First-principles data

Cu₂CoGa (Fm3̄m, No. 225) by PBEsol (remark: doubtful) → density of states within about 0.2 eV of the Fermi level 0.749 states/eV per atom, mean Fermi velocity 3.871 10⁵ m/s, spin polarisation near the Fermi level -34.78 %
TiSiC2 (P3m1), -2.4% uniaxial strain along [11-20], other dimensions held by PET-OMat-S+D3(BJ) (machine-learned potential) → energy relative to the unstrained cell 7.356 meV/atom, uniaxial stress, positive in tension -8.640 GPa
WMo3S3Te5 (Pm), -1.6% biaxial strain in the (001) plane by rev-vdW-DF2 → computed smallest direct gap 0.921 eV
BaPbFeBiO₆ (F4̄3m, No. 216), ferromagnetic by LDA → largest spin moment on one atom 2.541 μB